Calculated properties

NaRhS2 in P-3m1 | PET-OMAD-S (machine-learned potential) | average volume per atom: 17.6 Å³ per atom
ScLiSe2 in P-3m1 | vdW-DF3-opt2 | average volume per atom: 20.2 Å³ per atom
TiTaW2 in Pmmm | DFT (r2SCAN) | average volume per atom: 16.4 Å³ per atom
CrHfAs2 in P-3m1 | N12 | average volume per atom: 16.8 Å³ per atom
Cd3Zn2Se2S2Te in Imm2 | DFT (r2SCAN) | average volume per atom: 25.9 Å³ per atom
HfTi2Cu2NiAl3 in Amm2 | hybrid DFT (HSE06) | average volume per atom: 15.0 Å³ per atom
Sr3N2 in P-3m1 | optB88-vdW | average volume per atom: 23.8 Å³ per atom
Sc3Pt2Zn in P4/mmm | hybrid DFT (HSE06) | average volume per atom: 18.1 Å³ per atom